At the PET-OMat-S (machine-learned potential) level, Fe2RuNi [P4/mmm] (remark: not the ground state) shows a heat of formation of 0.12 eV per atom.

According to DFT-PBEsol, MoHfNa₂O₆ [R3, no. 146] has a heat of formation of -2.49 eV per atom.

At the PET-MAD-S 1.6 (machine-learned potential) level, LiAu2Sb2 [I4/mmm] shows a heat of formation of -0.05 eV per atom.

At the DFT-PBEsol level, a nanosheet of TiHfS₆ shows a heat of formation of -1.16 eV per atom.